Crystal & Symmetry & Case & Theory & Result & lab value \\
\hline
Tl2Cu2HfS4 & C2/m & temperature: 300 & r2SCAN & 4-phonon to total scattering rate ratio for heat-carrying modes (phonon BTE, r2SCAN, 300 K) 26 %; Λ50 at room temperature (phonon BTE, r2SCAN) 4.5 nm & - \\
rutile-type ZrO2 & - & - & r2SCAN, from the elastic constants & polycrystalline longitudinal sound velocity 8.07 km/s; polycrystalline shear wave velocity vs 4.32 km/s; θD from the elastic constants Cij 598 K & ZrO2 (phase not stated): longitudinal speed of sound 7020 m/s (ceramic, sample density 5.70 g/cm3), transverse speed of sound 3660 m/s (ceramic, sample density 5.70 g/cm3) \\